First-principles data

r²SCAN predicts that a Zn atom (bonded to 5 O; to 4 O without the defect; 3.49 Å from the defect) at interstitial H (charge +1; as a hydroxyl; nearest metals Zn at 2.5 Å, Zn at 2.5 Å, In at 2.6 Å, Zn at 2.7 Å and Ga at 3.1 Å) in InGaZnO4 in the amorphous state (remark: such values missed their lab check; a learned potential made the glass; includes a lasting rearrangement of the glass) has a quadrupole coupling C_Q of ⁶⁷Zn of 22.7 MHz and a field-gradient asymmetry η of 0.23.